1. ScGa2AlN4 (Pmm2), +1% uniaxial strain along [100]: GGA-PBEsol elastic strain energy 0.858 meV/atom, uniaxial tensile stress (negative in compression) 2.369 GPa
2. rock-salt PbSe (Fm-3m), +1% biaxial strain in the (110) plane: r2SCAN+rVV10 elastic strain energy 1.787 meV/atom, half-trace of the in-plane stress tensor (compression negative) 0.977 GPa